Calculated properties

| crystal | symmetry | functional | result | expt. |
|---|---|---|---|---|
| FeBr3 | R-3 | r²SCAN+U+rVV10 | electron effective mass m* 5.80 m_e | - |
| AlGeSe3 | P-31m, #162 | r²SCAN+rVV10 shifted to the HSE06 gap | refractive index n (λ → ∞) 2.81; high-frequency dielectric constant 7.92; 589 nm refractive index 3.11; zero-frequency electronic birefringence Δn(0) 0.488; birefringence value (Δn) at λ = 589 nm 0.622; direct absorption edge (α = 1 μm⁻¹) 2.54 eV | - |
| FeF2 | Pbca, #61 | r²SCAN+U shifted to the HSE06 gap | refractive index along the a axis at 589 nm 1.60; refractive index along the b axis at 589 nm 1.59; index of refraction for c-polarized light (589 nm) 1.60 | FeF2 (tetragonal, P42/mnm): refractive index = 1.514 (single crystal, at 589 nm, in the basal plane, 298 K), refractive index = 1.524 (single crystal, at 589 nm, along c, 298 K) |
| NaCuHf2Se5 | Cmcm, #63 | r²SCAN | Cu 3d electron count per atom (filled states) 9.7; Cu 3d-band center vs. VBM (occupied states) -2.57 eV; Hf 5d electron count per atom (filled states) 2.7; Se 4p electron count per atom (filled states) 4.7; Se 4p-band center vs. VBM (occupied states) -3.02 eV | - |